{"formula": "InGaZnO4 quenched into the amorphous state at 270 K ps⁻¹", "case": "In atom (bonded to 6 O at 2.12 to 2.46 Å), melt-quench model no. 6, without defects", "xc": "HSE06 on r2SCAN geometries", "remark": "such values missed their lab check, which had only other elements; a learned potential made the glass", "¹¹⁵In nuclear quadrupole coupling constant (C_Q) [MHz]": 238}